Simulation summary

three-step thermal ALD of Mo on the Mo(110) surface with sequential Mo(CO)6, O2 and NH3 exposures, doses: 10 Pa for 2 s then 100 Pa for 10 s then 100 Pa for 10 s, with 5 s purges by a mean-field microkinetic model on optB88-vdW//rev-vdW-DF2 (worse than guessing on published processes) (remark: this model missed its lab check; the model has no sink for the precursor's carbon, so any that stays limits growth; saturation is unsure, as dense layers rebuild the surface; unlimited, CVD-like growth from an endless supply of gas, with solid C favoured) -> net Mo loading per cycle at T = 300 °C 90000 atoms/nm², net Mo loading per cycle at T = 400 °C 91000 atoms/nm²